According to DFT-PBEsol, tetragonal Pb1 S5 Sn4 [I4/mmm, No. 139] (remark: without LO-TO splitting) has a highest zone-center phonon frequency of 219 cm⁻¹.
At the PET-OMat-S (machine-learned potential) level, Mg3Zn3Ga4N8 [C2] shows a formation energy of -0.3 eV per atom.